DFT results

We ran PBEsol+D3(BJ) on AgPF4 in P4/mmm and found that its calculated bandgap energy is 1.06 eV.
When ZnLi2SiS2Te2 in C2 is calculated with PBEsol, the direction-averaged hole mass m_h (harmonic mean) is 1.123 m0, the polycrystalline shear modulus in the Voigt-Reuss-Hill approximation is 16.77 GPa, the E_Hill is 44.10 GPa, the Hill-averaged Poisson ratio is 0.315 and the longitudinal sound velocity v_l (polycrystalline) is 3.993 km s⁻¹.